r2SCAN run on SrIr2Zn9 in No. 141 finished: imaginary part of the dielectric constant due to interband transitions at 0.5 eV = 101, imaginary part of the dielectric constant due to interband transitions at 0.75 eV = 65, imaginary part of the dielectric constant due to interband transitions at 1 eV = 47, imaginary part of the dielectric constant due to interband transitions at 1.25 eV = 29, imaginary part of the dielectric constant due to interband transitions at 1.5 eV = 24, imaginary part of the dielectric constant due to interband transitions at 2 eV = 16
r²SCAN+rVV10 run on C18H24N10O12Zn in No. 2 finished: density-of-states mass of conduction electrons = 7.5 m_e, effective density of states in the conduction band at 300 K = 5.2e+20 per cm³, energy distance from the lowest conduction band to the next = 0.34 eV, hole effective mass = 27 m_e, density-of-states mass md* for holes = 12 m_e, effective DOS Nv (T = 300 K) = 1.1e+21 per cm³
r²SCAN+U run on KVCl2F2 in No. 65 finished: average electron effective mass = 12.00 m_e
r²SCAN+rVV10 run on ordered PbSe0.25S0.75 in No. 65 finished: average QTAIM atomic volume of Pb = 24.7 Å3, average QTAIM atomic volume of Se = 31.2 Å3, average QTAIM atomic volume of S = 28.4 Å3
r2SCAN run on Mg6HgCd2 in No. 189 finished: maximum ρλ over the transport axes = 17.4 ×10⁻¹⁶ Ω m²
r²SCAN+rVV10 run on MgPu2I6 in No. 12 finished: hole mass mh along the layers = 10 m_e, density-of-states mass md* for holes = 6.1 m_e, effective DOS Nv (T = 300 K) = 3.8e+20 per cm³, splitting between the top valence band and the next same-spin band = 0.03 eV, magnitude of the VBM offset between spin channels = 2.49 eV
r2SCAN run on YbAgMo2O8 in No. 82 finished: magnitude of ms(Yb) with SOC = 0.79 μ_B, total spin magnetic moment with spin-orbit coupling = 0.89 μB per formula unit
r²SCAN+rVV10 run on Cs3Pm2HoS6 in No. 12 finished: ΔHf = -2.15 eV/atom
r2SCAN run on Li8As2Po in No. 71 finished: electric field gradient (EFG) Vzz at arsenic nuclei = -3.38 ×10²¹ V/m², asymmetry parameter of the electric field gradient at As = 0.75, magnitude of e²qQ/h at the As site = 25.4 MHz, highest zero-field quadrupole resonance frequency of the As nuclei = 13.8 MHz, electric field gradient (EFG) Vzz at polonium nuclei = 7.67 ×10²¹ V/m², asymmetry parameter of the electric field gradient at Po = 0.90
r²SCAN+U run on NiTcO2 in No. 12 finished: Ni local moment = 1.22 μ_B, Tc local moment = -0.07 μ_B
r2SCAN run on Sr2Au3Ga4Si in P-4m2 finished: σ_abs/V for a small spherical nanoparticle in water at λ = 400–700 nm = 21 μm²/μm³, σ_abs/V for a small spherical nanoparticle in water at λ = 700–1350 nm = 4.4 μm²/μm³
r²SCAN+rVV10 run on GdTeBr in No. 59 finished: NN Gd–Br separation = 2.84 Å, NN Gd–Te separation = 3.07 Å
r²SCAN+rVV10 run on Tl2AgMgBr5 in Cmc21 finished: ΔHf = -1.07 eV/atom
r²SCAN shifted to the HSE06 gap run on La2OSeF2 in No. 166 finished: n(0) = 2.10, high-frequency dielectric constant ε∞ = 4.42, n(589 nm) = 2.17, optical anisotropy Δn in the long-wavelength limit = 0.034, Δn(589 nm) = 0.035, Abbe number (νd) = 23
r²SCAN + spin-orbit coupling run on BaPb2Cl6 in P-31m finished: r2SCAN band gap with spin-orbit coupling = 3.39 eV
r²SCAN+rVV10 run on AcThTe6 in Amm2 finished: cell volume per atom = 32.9 Å³/atom
r²SCAN+rVV10 run on C20H18Fe3N4O18 in No. 2 finished: 45 component of the elastic stiffness tensor in Voigt notation = 0.7 GPa, 46 component of the elastic stiffness tensor in Voigt notation = 3.3 GPa, 56 component of the elastic stiffness tensor in Voigt notation = -0.3 GPa
r2SCAN run on SrHg(SeO3)2 in R-3 finished: hole effective mass mh* in the (001) plane = 4.6 m_e, hole effective mass along the c axis = 1.1 m_e
r2SCAN run on Au2GaSn in No. 59 finished: average QTAIM atomic volume of Au = 23.2 Å3, average QTAIM atomic volume of Ga = 15.1 Å3, average QTAIM atomic volume of Sn = 21.6 Å3
r2SCAN run on PbLa3O6 in No. 148 finished: r²SCAN bandgap excluding SOC = 2.23 eV
r2SCAN run on HfNb3Co8 in R3m (remark: metallic, and in good metals electrons carry most of the heat) finished: bulk-to-shear modulus ratio = 2.29, vl = 5.71 km/s, speed of sound (transverse waves) = 3.00 km/s, average sound velocity = 3.35 km/s, θD = 423 K, minimum lattice thermal conductivity κ_min = 1.2 W/m-K
r2SCAN run on Sr4TlSn3 in No. 25 finished: electron occupation of the 6s subshell per thallium atom = 1.6, occupied Tl 6s band center relative to the Fermi level = -6.54 eV, electron occupation of the 6p subshell per thallium atom = 2.8, occupied Tl 6p band center relative to the Fermi level = -1.44 eV, electron occupation of the 5s subshell per tin atom = 1.6, occupied Sn 5s band center relative to the Fermi level = -7.17 eV
r²SCAN+rVV10 run on Cs2PbBr3F in No. 71 finished: conduction-band effective mass along b = 0.10 m_e, effective mass of electrons along the crystallographic a axis = 2.3 m_e, effective electron mass in the c direction = 40 m_e
r2SCAN run on SrYAg2 in No. 123 (remark: metallic, and in good metals electrons carry most of the heat) finished: electronic part of the thermal conductivity at 300 K derived from the electrical resistivity via the W–F law = 35 W/m-K, bulk-to-shear modulus ratio = 2.41, vl = 3.39 km/s, speed of sound (transverse waves) = 1.75 km/s, average sound velocity = 1.96 km/s, θD = 196 K, minimum lattice thermal conductivity κ_min = 0.43 W/m-K